1. Be2Ge2AsP3 (space group C2), Ge vacancy, in the growth that favours it most: r2SCAN with HSE06 band edges (remark: further charges may be stable) midgap formation energy 1.90 eV
2. calcium thiosilicate (space group Pnma), substitutional lithium on the calcium site, site 4a at 0 0 0, in the growth that favours it most: r2SCAN with HSE06 band edges midgap formation energy -0.04 eV